Calculated properties

P63/mmc Mg(0001) on P63/mmc La(0001) by r2SCAN+rVV10 -> separation work 1.52 J/m², smallest cross-interface atomic separation 3.18 Å, contact potential difference 0.485 eV
a-SiO2/a-HfO2 heterostructure with a ternary oxide interlayer of 75 cation% Sc and 25 cation% Ga by r2SCAN (remark: a learned potential made the glass) -> shift in threshold voltage -0.206 V, extra thickness 2.12 Å, energy per cation relative to the crystalline oxide 0.262 eV